Compound	Space group	System	Functional	Remark	Result
tantalum antimonide Ta<sub>3</sub>Sb	Pm-3n	-	WC	doubtful: the average over energy may be far from the value at the Fermi level itself, and can even change the other way	density of states within about 0.2 eV of the Fermi level 0.374 states/eV per atom
gallium sulfide Ga<sub>2</sub>S<sub>3</sub>	Cm	+0.8% [001] uniaxial strain	r²SCAN	-	mean transverse strain -0.149 %
magnesium gallium aluminum oxide Mg<sub>2</sub>GaAl<sub>3</sub>O<sub>8</sub>	R3m	-	GGA-PBEsol	-	calculated band gap 3.46 eV
Hf<sub>4</sub>TiSe<sub>5</sub>Te<sub>5</sub>	P3m1	-1.5% [1-100] uniaxial strain	r2SCAN+rVV10	-	density of states within about 0.4 eV of the Fermi level 0.262 states/eV per atom; energy relative to the unstrained cell 1.601 meV/atom; uniaxial stress, positive in tension -1.292 GPa